First-principles data

Formula	Space group	Functional	Result
cubic O7 Pd2 Sc2	Fd-3m, #227	r2SCAN	high-frequency dielectric constant ε∞ 8.23; ionic part of the relative permittivity 12.0; refraction index 2.87; optical anisotropy Δn 0.000; below-gap reflectance 0.233; electronic polarizability 19.9 Å³ per formula unit
rhombohedral B2 Co1 Ge1 O6	R-3, #148	r2SCAN+U and HSE06	high-frequency dielectric constant ε∞ 3.43; ionic part of the relative permittivity 5.17; refraction index 1.85; optical anisotropy Δn 0.100; below-gap reflectance 0.089; electronic polarizability 9.34 Å³ per formula unit
trigonal Cs1 Cu3 S2	P-3m1, #164	HSE06	high-frequency dielectric constant ε∞ 4.25; refraction index 2.06; optical anisotropy Δn 0.324; below-gap reflectance 0.120; electronic polarizability 19.5 Å³ per formula unit
monoclinic Mn1 O5 P1 Zn1	C2/c, #15	HSE06	high-frequency dielectric constant ε∞ 3.57; refraction index 1.89; optical anisotropy Δn 0.200; below-gap reflectance 0.095; electronic polarizability 9.94 Å³ per formula unit
melilite-type Ba2MnGe2O7	-	HSE06	high-frequency dielectric constant ε∞ 3.00; refraction index 1.73; optical anisotropy Δn 0.001; below-gap reflectance 0.072; electronic polarizability 19.2 Å³ per formula unit
BaYGe4N7	P63mc	HSE06	high-frequency dielectric constant ε∞ 5.21; refraction index 2.28; optical anisotropy Δn 0.006; below-gap reflectance 0.153; electronic polarizability 24.5 Å³ per formula unit
orthorhombic Au5 O2 Rb7	Immm, #71	HSE06	high-frequency dielectric constant ε∞ 4.20; refraction index 2.05; optical anisotropy Δn 0.086; below-gap reflectance 0.119; electronic polarizability 54.1 Å³ per formula unit
cubic Al1 Co4 Cu1 Se8	F-43m, #216	r2SCAN	high-frequency dielectric constant ε∞ 16.0; ionic part of the relative permittivity 0.59; refraction index 4.00; optical anisotropy Δn 0.000; below-gap reflectance 0.360; electronic polarizability 50.8 Å³ per formula unit
wurtzite-stannite Cu2CdGeS4	Pmn21	r2SCAN	high-frequency dielectric constant ε∞ 7.84; ionic part of the relative permittivity 2.45; refraction index 2.80; optical anisotropy Δn 0.127; below-gap reflectance 0.224; electronic polarizability 26.3 Å³ per formula unit
Ga2GeO4F2	Pnma	r2SCAN	high-frequency dielectric constant ε∞ 3.14; ionic part of the relative permittivity 5.09; refraction index 1.77; optical anisotropy Δn 0.023; below-gap reflectance 0.077; electronic polarizability 9.76 Å³ per formula unit
orthorhombic zirconium trisulfide	Cmcm, #63	r2SCAN and r2SCAN+rVV10	high-frequency dielectric constant ε∞ 6.78; ionic part of the relative permittivity 3.10; refraction index 2.60; optical anisotropy Δn 0.587; below-gap reflectance 0.198; electronic polarizability 13.4 Å³ per formula unit
monoclinic Ca2 Mg1 N2	P2_1/c, #14	HSE06	high-frequency dielectric constant ε∞ 5.13; refraction index 2.27; optical anisotropy Δn 0.127; below-gap reflectance 0.150; electronic polarizability 10.8 Å³ per formula unit